Computed values

r²SCAN predicts that the (010) surface of Cd3Te2S (space group Cmc21) has a surface formation energy of 0.28 J m⁻².
r²SCAN predicts that cubic Co4Fe3Si (space group Im-3m, No. 229) has a net spin moment of 1.95 μB/atom.